| crystal | space group | theory | permittivity at 633 nm (ε1) | permittivity at 633 nm (ε2) |
|---|---|---|---|---|
| Ti4MoCu | P4/mmm, #123 | r²SCAN | -3.7 | 25 |